formula; space group; case; theory; remark; result
strontium titanium tin oxide Sr3Ti2SnO9; P-3m1; -; MACE-MPA-0 (machine-learned potential); -; B0 161 GPa
HfZrCN; R3m; biaxially strained by +3% in the (0001) plane; GGA-PBEsol; -; (0001) out-of-plane strain -1.848 %
lead strontium titanium oxide PbSrTi2O6; Fm-3m; -; GGA-PBEsol; doubtful; harmonic mean of the directional hole effective masses 1.370 m₀
potassium copper arsenide K2CuAs; Cmcm; biaxially strained by -2.25% in the (001) plane; PBE0; -; theoretical band-gap energy 2.50 eV